NbFeBC in P4/nmm, keeping the HfFeBC lattice by DFT (PBEsol) => mean nearest-neighbour distance 1.846 angstrom, average distance from the Nb site to its 5 nearest neighbors 2.312 angstrom
Na2NiO3 in C2/m, keeping the Na2PdO3 lattice by DFT (PBEsol) => mean nearest-neighbour distance 2.064 angstrom, average distance from the Ni site to its 6 nearest neighbors 1.963 angstrom
NiPd2CuSn2 in Immm, on the lattice of NiAu2CuSn2 by DFT (PBEsol) => mean nearest-neighbour distance 2.658 angstrom, average distance from the Pd site to its 9 nearest neighbors 2.752 angstrom
Au2BrI, freestanding sheet by DFT (r2SCAN) (remark: doubtful) => mean nearest-neighbour distance 2.777 angstrom
Bi2GeO5 in Cmc21, biaxially strained by +3% in the (001) plane, cell otherwise fixed by DFT (r2SCAN) => mean nearest-neighbour distance 1.961 angstrom, distance from germanium to the closest atom in its first coordination shell 1.749 angstrom, longest Ge–neighbour distance in the first coordination sphere 1.802 angstrom
MgCd2Te3 in Cm, keeping the MgZn2Te3 lattice by DFT (PBEsol) => mean nearest-neighbour distance 2.665 angstrom, average distance from the Cd site to its 4 nearest neighbors 2.699 angstrom
GaAl5SbAs5 in Pmm2, [100], [010] shear strain component = +4.5% by hybrid DFT (HSE06) => mean nearest-neighbour distance 2.482 angstrom, distance from aluminum to the closest atom in its first coordination shell 2.468 angstrom, longest Al–neighbour distance in the first coordination sphere 2.611 angstrom
Mo2Cr3C2 in C2/m, +2.4% uniaxial deformation along [100], cell otherwise fixed by DFT (r2SCAN) => mean nearest-neighbour distance 2.102 angstrom, distance from chromium to the closest atom in its first coordination shell 2.020 angstrom, longest Cr–neighbour distance in the first coordination sphere 2.102 angstrom
BeMnO2 in I-42d, on the lattice of BeCdO2 by hybrid DFT (HSE06) => mean nearest-neighbour distance 1.821 angstrom, average distance from the Mn site to its 4 nearest neighbors 2.131 angstrom
Fe6GaGe in P-6m2, biaxially strained by -3% in the (0001) plane, cell otherwise fixed by DFT (r2SCAN) => mean nearest-neighbour distance 2.450 angstrom, distance from germanium to the closest atom in its first coordination shell 2.508 angstrom, longest Ge–neighbour distance in the first coordination sphere 2.586 angstrom
RuWMoO8 in Cm, biaxially strained by +1.5% in the (100) plane, cell otherwise fixed by DFT (PBEsol) => mean nearest-neighbour distance 1.864 angstrom, distance from tungsten to the closest atom in its first coordination shell 1.775 angstrom, longest W–neighbour distance in the first coordination sphere 2.073 angstrom
AsOFCl2 in P21/c, keeping the POFCl2 lattice by r²SCAN+D3(BJ) => mean nearest-neighbour distance 1.828 angstrom, average distance from the As site to its 2 nearest neighbors 1.662 angstrom
Ba2IrO4 in I4/mmm, biaxially strained by +2% in the (001) plane, cell otherwise fixed by DFT (r2SCAN) => mean nearest-neighbour distance 2.237 angstrom, distance from oxygen to the closest atom in its first coordination shell 2.052 angstrom, longest O–neighbour distance in the first coordination sphere 2.065 angstrom
MgPtNiIn in F-43m, +2% uniaxial deformation along [111], cell otherwise fixed by DFT (r2SCAN) => mean nearest-neighbour distance 2.731 angstrom, distance from magnesium to the closest atom in its first coordination shell 2.729 angstrom, longest Mg–neighbour distance in the first coordination sphere 2.801 angstrom
Nb2IrCo in R-3m by DFT (PBEsol) (remark: doubtful) => mean nearest-neighbour distance 2.692 angstrom
ScTaP2 in P4/mmm, keeping the ScZrP2 lattice by DFT (r2SCAN) => mean nearest-neighbour distance 2.642 angstrom, average distance from the Ta site to its 6 nearest neighbors 2.650 angstrom
Mo4VCo5 in P4/mmm, keeping the Nb4VCo5 lattice by DFT (PBEsol) => mean nearest-neighbour distance 2.563 angstrom, average distance from the Mo site to its 12 nearest neighbors 2.686 angstrom
Ag3NO3Se in R3c, +1.5% uniaxial strain along [1-100], other dimensions held by DFT (r2SCAN) => mean nearest-neighbour distance 1.868 angstrom, distance from silver to the closest atom in its first coordination shell 2.151 angstrom, longest Ag–neighbour distance in the first coordination sphere 2.187 angstrom
Sr2MoCdO6 in Fm-3m, keeping the Sr2UCdO6 lattice by DFT (r2SCAN) => mean nearest-neighbour distance 2.195 angstrom, average distance from the Mo site to its 6 nearest neighbors 1.940 angstrom
ScNb2O6 in P21, +2% uniaxial strain along [100], other dimensions held by DFT (r2SCAN) => mean nearest-neighbour distance 1.995 angstrom, distance from niobium to the closest atom in its first coordination shell 1.934 angstrom, longest Nb–neighbour distance in the first coordination sphere 2.093 angstrom
CaYFe2O5 in P4/mmm, on the lattice of BaYFe2O5 by DFT (r2SCAN) => mean nearest-neighbour distance 2.124 angstrom, average distance from the Ca site to its 12 nearest neighbors 2.930 angstrom
BaCrV2O8 in P-3m1, keeping the BaMoV2O8 lattice by DFT (r2SCAN) => mean nearest-neighbour distance 1.823 angstrom, average distance from the Cr site to its 6 nearest neighbors 1.909 angstrom
PtSe5SF2 in P1, keeping the NiSe5SF2 lattice by r²SCAN+rVV10 => mean nearest-neighbour distance 2.164 angstrom, average distance from the Pt site to its 2 nearest neighbors 1.984 angstrom
CoPt2Cu2 in P-3m1, +2.4% uniaxial deformation along [0001], cell otherwise fixed by DFT (PBEsol) => mean nearest-neighbour distance 2.600 angstrom, distance from platinum to the closest atom in its first coordination shell 2.636 angstrom, longest Pt–neighbour distance in the first coordination sphere 2.710 angstrom